First-principles data

Q: What does r2SCAN ΔSCF on r2SCAN+rVV10 geometries give for an O atom (in Cl2HHfO2; bonded to O and Hf; accepting an H bond from O) of the adsorbed product of the step O-HfCl3* + H2O2 → O-HfCl2(OOH)* + HCl (earlier: HfCl4 binds at O-H and loses Cl as HCl) on α-cristobalite SiO2(101) with 4.9 single silanols per nm² (coverage 0.61 per nm²) (remark: its lab check passed, but had no case like this; the product may have lower forms; less sure, as electrons probably drifted into a level that the hole pulls down)?
A: The BE(O 1s) relative to E_vac of the surface prior to adsorption (single-line experimental calibration) is 539.16 eV, the O 1s chemical shift referenced to the substrate's own O 1s line is 1.19 eV and the screening component of the substrate-referenced oxygen 1s binding-energy shift is -0.34 eV.